## the reaction Ru(PhEt)(chd)* → Ru(cyclo[C(CH2CH2)CHCHCHCHCH])(chd)* + H* on Ru(10-15) precovered with 11.8 H per nm², 1.69 nm² cell, PhEt: ethylbenzene, chd: 1,3-cyclohexadiene
RPBE//rev-vdW-DF2 results
remark: any barrier to entering the layer is left out
E_a,app (from the gas-phase reactant): 0.76 eV